* PaGeO$_4$F (C2/m): r2SCAN electron density of states mass 22 m_e, effective density of conduction states at 300 K 2.6e+21 per cm³, distance to the next conduction band 0.00 eV, hole mass 2.6 m_e, hole density of states mass 3.8 m_e, effective density of valence states at 300 K 1.9e+20 per cm³
* C$_{18}$H$_{14}$N$_2$ (Pc): r2SCAN+rVV10 electron density of states mass 4.2 m_e, effective density of conduction states at 300 K 2.1e+20 per cm³, distance to the next conduction band 0.17 eV, hole mass 5.3 m_e, hole density of states mass 6.7 m_e, effective density of valence states at 300 K 4.3e+20 per cm³
* KMnSn3O8 (Cm): r2SCAN+U electron density of states mass 0.59 m_e, effective density of conduction states at 300 K 1.1e+19 per cm³, distance to the next conduction band of its spin 1.64 eV, distance to the conduction bottom of the other spin 0.37 eV, hole mass 1.9 m_e, hole density of states mass 4.8 m_e
* TiOF$_2$ (C222$_1$): r2SCAN electron density of states mass 12 m_e, effective density of conduction states at 300 K 1e+21 per cm³, distance to the next conduction band 0.00 eV, hole mass 9.9 m_e, hole density of states mass 22 m_e, effective density of valence states at 300 K 2.6e+21 per cm³
* Sr$_2$PbCdCl$_8$ (P2/m): r2SCAN+rVV10 electron density of states mass 1.9 m_e, effective density of conduction states at 300 K 6.4e+19 per cm³, distance to the next conduction band 0.12 eV, hole mass 1.6 m_e, hole density of states mass 1.7 m_e, effective density of valence states at 300 K 5.5e+19 per cm³
* Tl$_3$Co(NO$_2$)$_6$ (Fm$\bar{3}$): r2SCAN+U electron density of states mass 6.1 m_e, effective density of conduction states at 300 K 3.8e+20 per cm³, distance to the next conduction band 0.00 eV, hole mass 0.99 m_e, hole density of states mass 2.5 m_e, effective density of valence states at 300 K 9.7e+19 per cm³
* CsKNi$_2$Cl$_8$ (R$\bar{3}$): r2SCAN+U+rVV10 electron density of states mass 16 m_e, effective density of conduction states at 300 K 1.6e+21 per cm³, distance to the next conduction band of its spin 0.00 eV, hole mass 6.3 m_e, hole density of states mass 8.2 m_e, effective density of valence states at 300 K 5.9e+20 per cm³
* KTlAg2Br6 (R3): r2SCAN+rVV10 electron density of states mass 0.49 m_e, effective density of conduction states at 300 K 8.7e+18 per cm³, distance to the next conduction band 2.46 eV, hole mass 1.6 m_e, hole density of states mass 4.7 m_e, effective density of valence states at 300 K 2.6e+20 per cm³
* K$_2$Ba$_3$Cu$_2$Sb$_2$S$_{10}$ (C2/m): r2SCAN+rVV10 electron density of states mass 2.1 m_e, effective density of conduction states at 300 K 7.8e+19 per cm³, distance to the next conduction band 0.08 eV, hole mass 2.7 m_e, hole density of states mass 4.9 m_e, effective density of valence states at 300 K 2.7e+20 per cm³
* Rb$_2$Ni$_2$PdS$_4$ (Fmmm): r2SCAN electron density of states mass 3.8 m_e, effective density of conduction states at 300 K 1.8e+20 per cm³, distance to the next conduction band 0.26 eV, hole mass 4.2 m_e, hole density of states mass 7.0 m_e, effective density of valence states at 300 K 4.7e+20 per cm³
* AgBr3Mn (#12): r2SCAN+U+rVV10 electron density of states mass 0.34 m_e, effective density of conduction states at 300 K 5e+18 per cm³, distance to the next conduction band of its spin 0.53 eV, hole mass 1.7 m_e, hole density of states mass 2.5 m_e, effective density of valence states at 300 K 9.9e+19 per cm³
* Pr2MoTe4O14 (P-1): r2SCAN electron density of states mass 2.0 m_e, effective density of conduction states at 300 K 7.2e+19 per cm³, distance to the next conduction band 0.19 eV, hole mass 2.8 m_e, hole density of states mass 3.8 m_e, effective density of valence states at 300 K 1.8e+20 per cm³